Q: What does MACE-MPA-0 (machine-learned potential) give for rhombohedral Cd2Zn2S3Te (space group R3m) (under biaxial strain of -1% in the (0001) plane)?
A: The energy relative to the unstrained structure is 1.243 meV/atom and the average in-plane stress (σ_xx + σ_yy)/2 (tensile > 0) is -0.797 GPa.

Task: estimate the HSE06 result for tetragonal CaPtSn2Si (space group I4mm) (remark: without LO-TO splitting).
Answer: ω_max(Γ) 389 cm^-1

Task: estimate the DD-r²SCANH result for monoclinic C2H3AgClN (space group P2_1/m).
Answer: calculated minimum direct band gap 5.918 eV

Task: estimate the PBEsol result for trigonal In2Ga2As3Sb (space group P3m1).
Answer: polycrystalline shear modulus in the Voigt-Reuss-Hill approximation 26.35 GPa, Hill Young's modulus E_H 68.12 GPa, elastic stiffness c11 89.28 GPa, elastic stiffness c12 40.01 GPa, elastic stiffness c13 28.93 GPa and elastic stiffness c33 120.5 GPa